{"formula": "ruthenium dioxide", "sg": "#136", "case": "rutile-type structure, in tension along [001], other stresses relaxed", "xc": "r²SCAN", "distance between the Ru-O neighbours that the load stretches most (at 0% tensile strain) [Å]": 1.984, "distance between the Ru-O neighbours that the load stretches most (at 1% tensile strain) [Å]": 1.990, "distance between the Ru-O neighbours that the load stretches most (at 2.5% tensile strain) [Å]": 2.001, "distance between the Ru-O neighbours that the load stretches most (at 5% tensile strain) [Å]": 2.023, "distance between the Ru-O neighbours that the load stretches most (at 7.5% tensile strain) [Å]": 2.047, "distance between the Ru-O neighbours that the load stretches most (at 10% tensile strain) [Å]": 2.075}